Calculations on Ag2SeBr6 (space group #225) with r2SCAN meta-GGA yield a density of 5.031 g/cm³, a mean distance to the nearest neighbour of 2.769 Å, a lattice constant a of 10.07 Å and a mean distance from the Ag site to its 12 nearest neighbours of 3.561 Å.
Calculations on Zr2SnSiO8 (space group Pmmm) with GGA-PBEsol yield a density of 5.511 g/cm³, a mean distance to the nearest neighbour of 1.964 Å, a lattice constant a of 3.102 Å, a lattice constant b of 6.585 Å, a lattice constant c of 6.744 Å and a mean distance from the Zr site to its 6 nearest neighbours of 2.087 Å.
With GGA-PBE, we obtain for Sc3PbC (space group Pm-3m) a density of 6.186 g/cm³, a mean distance to the nearest neighbour of 2.471 Å, a lattice constant a of 4.564 Å and a mean distance from the Sc site to its 2 nearest neighbours of 2.282 Å. Measurements on it find a = 4.528 Å (cubic antiperovskite).
Calculations on Si (space group Ia-3) (-1% biaxial strain in the (001) plane) with GGA-PBE yield a density of 2.564 g/cm³, a mean distance to the nearest neighbour of 2.337 Å, a shortest distance from Si to its first shell of neighbours of 2.337 Å, a longest distance from Si to its first shell of neighbours of 2.387 Å and a strain normal to the (001) plane of 0.497 %. Experimentally, Si (Si-III (gamma), cubic, Ia-3) has a density of 2.559 g/cm³ (metastable, after pressure release).
Calculations on PbSrCuO3 (space group #44) with DFT-LDA yield a density of 8.017 g/cm³, a mean distance to the nearest neighbour of 2.106 Å, a lattice constant a of 3.462 Å, a lattice constant b of 3.891 Å, a lattice constant c of 12.50 Å and a mean distance from the Pb site to its 7 nearest neighbours of 2.574 Å.
Calculations on TaReS2Te2 (space group P-6m2) with PBE+D3(BJ) yield a density of 9.487 g/cm³, a mean distance to the nearest neighbour of 2.590 Å, a lattice constant a of 3.337 Å, a lattice constant c of 12.46 Å and a mean distance from the Ta site to its 6 nearest neighbours of 2.474 Å.
Calculations on Nb3MoS4Se4 (space group #6) with PBE+D3(BJ) yield a density of 5.773 g/cm³, a mean distance to the nearest neighbour of 2.479 Å, a lattice constant a of 5.773 Å, a lattice constant b of 3.328 Å, a lattice constant c of 12.26 Å and a β of the conventional cell of 90.03 °.
With GGA-PBE, we obtain for NiAl (space group #198) a density of 5.747 g/cm³, a mean distance to the nearest neighbour of 2.415 Å, a lattice constant a of 4.626 Å and a mean distance from the Ni site to its 7 nearest neighbours of 2.479 Å. When NiAl (Pm-3m) is measured, the density is 5.86 g/cm³.
With PBE+D3(BJ), we obtain for GeC (space group #194) a density of 3.968 g/cm³, a mean distance to the nearest neighbour of 1.864 Å, a lattice constant a of 3.229 Å, a lattice constant c of 7.847 Å and a mean distance from the Ge site to its 3 nearest neighbours of 1.864 Å.
Calculations on YScO3 (space group P3m1) with GGA-PBEsol yield a density of 4.989 g/cm³, a mean distance to the nearest neighbour of 2.153 Å, a lattice constant a of 3.513 Å, a lattice constant c of 5.662 Å and a mean distance from the Y site to its 7 nearest neighbours of 2.318 Å. Measurements on YScO3 (perovskite, Pnma) find a density of 4.931 g/cm³ (from unit-cell volume).
Calculations on ordered Zr0.5Ti0.5N (space group #187) (started as P3m1) with r2SCAN meta-GGA yield a density of 6.412 g/cm³, a mean distance to the nearest neighbour of 2.194 Å, a lattice constant a of 3.069 Å, a lattice constant c of 5.305 Å and a shortest distance from Ti to another atom of 2.175 Å.
With GGA-PBEsol, we obtain for SiO2 (space group P6222) (at 9 GPa) a density of 2.555 g/cm³, a mean distance to the nearest neighbour of 1.596 Å and a shortest distance from Si to another atom of 1.596 Å. As measured, SiO2 (β-quartz, P6222) at ambient pressure has a density of 2.533 g/cm³.
Calculations on SnO2 (space group #227) with GGA-PBE yield a density of 5.395 g/cm³, a mean distance to the nearest neighbour of 2.129 Å, a lattice constant a of 9.054 Å and a mean distance from the O site to its 3 nearest neighbours of 2.129 Å. When SnO2 (cassiterite, P42/mnm) is measured, the density is 6.99 g/cm³ (gem-quality mineral).
With GGA-PBEsol, we obtain for CaCu2P2 (space group I4/mmm) a density of 5.006 g/cm³, a mean distance to the nearest neighbour of 2.467 Å, a lattice constant a of 3.962 Å, a lattice constant c of 9.683 Å and a mean distance from the Ca site to its 16 nearest neighbours of 3.078 Å.
Calculations on Sc3YIn2N6 (space group C2/m) with DFT-LDA yield a density of 6.221 g/cm³, a mean distance to the nearest neighbour of 2.246 Å, a lattice constant a of 10.26 Å, a lattice constant b of 4.585 Å, a lattice constant c of 6.459 Å and a β of the conventional cell of 109.2 °.
Calculations on ScCuCo2S4 (space group #123) with GGA-PBE yield a density of 4.711 g/cm³, a mean distance to the nearest neighbour of 2.357 Å, a lattice constant a of 4.315 Å, a lattice constant c of 6.713 Å and a mean distance from the Co site to its 5 nearest neighbours of 2.245 Å.
With GGA-PBE, we obtain for antifluorite Mg2Ge a density of 3.051 g/cm³, a mean distance to the nearest neighbour of 2.778 Å, a lattice constant a of 6.414 Å and a mean distance from the Ge site to its 8 nearest neighbours of 2.778 Å. Experimentally, it has a density of 3.09 g/cm³ (cubic) and a = 6.385 Å (antifluorite).
Calculations on CoCu (space group #67) with GGA-PBE yield a density of 8.799 g/cm³, a mean distance to the nearest neighbour of 2.423 Å, a lattice constant a of 2.653 Å, a lattice constant b of 4.146 Å, a lattice constant c of 8.404 Å and a mean distance from the Cu site to its 8 nearest neighbours of 2.490 Å.
Calculations on IrNiGe2 (space group Pmc21) with DFT-LDA yield a density of 11.79 g/cm³, a mean distance to the nearest neighbour of 2.364 Å, a lattice constant a of 3.490 Å, a lattice constant b of 5.924 Å, a lattice constant c of 5.400 Å and a mean distance from the Ir site to its 10 nearest neighbours of 2.632 Å.
With GGA-PBEsol, we obtain for CSi2 (space group #139) a density of 2.368 g/cm³, a mean distance to the nearest neighbour of 1.745 Å, a lattice constant a of 3.307 Å, a lattice constant c of 8.742 Å and a mean distance from the C site to its 14 nearest neighbours of 3.204 Å.
Calculations on SnS2 (space group #227) with PBE+D3(BJ) yield a density of 4.367 g/cm³, a mean distance to the nearest neighbour of 2.582 Å, a lattice constant a of 10.36 Å and a shortest distance from Sn to another atom of 2.582 Å. Experimentally, SnS2 (hexagonal, P-3m1) has a density of 4.5 g/cm³.
Calculations on ordered PbS0.5Se0.5 (space group #166) with GGA-PBE yield a density of 7.640 g/cm³, a mean distance to the nearest neighbour of 3.037 Å, a lattice constant a of 4.322 Å, a lattice constant c of 21.18 Å and a mean distance from the Pb site to its 6 nearest neighbours of 3.057 Å.
With GGA-PBEsol, we obtain for LaBiSc2O6 (space group P-3m1) a density of 6.053 g/cm³, a mean distance to the nearest neighbour of 2.122 Å, a lattice constant a of 3.678 Å, a lattice constant c of 12.50 Å and a mean distance from the Sc site to its 2 nearest neighbours of 2.040 Å.
Calculations on SnZrO3 (space group #99) with r2SCAN meta-GGA yield a density of 5.918 g/cm³, a mean distance to the nearest neighbour of 2.092 Å, a lattice constant a of 4.074 Å, a lattice constant c of 4.360 Å and a mean distance from the Sn site to its 4 nearest neighbours of 2.420 Å.